Li2Y3Au3 in #193; DFT-r2SCAN (remark: +2.58 eV and +2.62 eV on other faces); difference in adsorption energies (H minus S) at the r²SCAN level: 2.04 eV